When ordered In0.2Al0.8Sb0.8As0.2 (space group R3m) is calculated with HSE06, the lowest zone-center optical phonon frequency (negative if imaginary) is 33.32 cm⁻¹.

We ran HSE12+SOC on AuAg2Sn (space group P4/mmm) and found that its calculated band-gap energy is 0.00 eV.

When AgAlO2 (space group P63/mmc) is calculated with PBE0, the calculated smallest valence-to-conduction band gap at the same k-point is 4.905 eV.

When ordered Mg0.2Cd0.4Zn0.4Te (space group Imm2) is calculated with r2SCAN, the ε(0) is 10.0.